{"compound": "α-cristobalite SiO2(101) with 4.9 single silanols per nm²", "system": "band of the rock of CH3 bonded to N (mixed with the antisymmetric N-C stretch of CH3 bonded to N; the 3rd highest in wavenumber of 3 such; 2 modes per cell) at the reacting site after the step Hf-O-H* + Hf(NMe2)4 → Hf-O-Hf(NMe2)3* + HNMe2 (earlier: HfCl4 binds at O-H and loses Cl as HCl, then H2O replaces the grafted group's Cl with OH, releasing HCl (three times)), 1.6 nm² cell", "method": "r2SCAN+rVV10", "remark": "such values missed their lab check in r2SCAN+rVV10; the product may have lower forms", "position of the band's lowest-lying mode in the harmonic approximation [cm-1]": 1068, "harmonic wavenumber of the highest mode in the band [cm-1]": 1075}